DFT results

Within r2SCAN ΔSCF, a substitutional bismuth dopant next to the silicon self-interstitial in silicon (charge -1, atom: Bi with 7 Si at 2.52 to 3.24 Å, part of the defect) (remark: such values missed their lab check, which had only other elements; one k-point can split like atoms by about 0.3 eV; the frozen core may make Bi's shifts too large) is found to have a Bi 4f core-level binding energy shift relative to substitutional Bi on the Si site in charge state +1 of -1.80 eV, an initial-state contribution to the Bi 4f core-level shift relative to substitutional Bi on the Si site in charge state +1 of -1.42 eV and a final-state contribution to the Bi 4f core-level shift relative to Bi on the Si site in charge state +1 of -0.38 eV.